Simulation summary

| Formula | Symmetry | System | Functional | Remark | Result |
|---|---|---|---|---|---|
| K3B6O10Br | R3m | (10-11) surface | r2SCAN+rVV10 | may be polar | surface energy 0.69 J/m^2 |
| V2MnSi6 | C222 | (201) surface | r²SCAN | - | work function 4.43 eV |
| Ga4SnSb2Te | I-42m | - | HSE | - | magnetic moment per atom 0.00 Bohr magnetons per atom |
| CdF$_{6}$Pb | R-3, #148 | - | r²SCAN | - | density ρ 5.76 g/cm³; energy above the convex hull of competing phases -21 meV/atom; E$_{coh}$ per atom 3.39 eV atom⁻¹ |
| Co$_{4}$Fe$_{3}$Ga | P4/mmm, #123 | - | GGA-PBEsol | - | maximum local magnetic moment 2.76 μB; volume magnetization μ$_{0M}$ 1.85 T; abs((N_↑ − N_↓)/(N_↑ + N_↓)) at E$_{F}$ 28 %; energetic preference for ferromagnetism over the lowest-lying alternative ordering 121 meV per magnetic atom |
| Cu$_{3}$RhTi$_{8}$ | P4/mmm, #123 | - | r²SCAN | - | formation energy -0.24 eV atom⁻¹ |
| AsCaKO$_{4}$ | Cmcm, #63 | - | r²SCAN | - | density ρ 3.45 g/cm³; energy above the convex hull of competing phases 8 meV/atom; E$_{coh}$ per atom 4.73 eV atom⁻¹ |
| InNaTe$_{2}$ | I4/mcm, #140 | - | HSE | - | magnetic moment per atom 0.00 Bohr magnetons per atom |